With r2SCAN-L, we obtain for WNi₂ (Immm, No. 71) a near-Fermi-level density of states (DOS, window half-width ≈ 0.2 eV) of 0.608 states/eV per atom and a ⟨v_F⟩ of 4.101 10⁵ m/s.

Calculations on CaGeTe2 (Pm) with evGW0@PBEsol yield a calculated band gap E_g of 1.27 eV.